First-principles data

[DFT (r2SCAN)] O-vacancy–Cl complex near the interface of non-crystalline Al2O3 on ZnO(11-20), 0.5 angstroms inside the Al2O3 (amorphous) from interface 1 (remark: one site in one model; shallow levels aren't counted): stable charge across the gap of ZnO = 1 e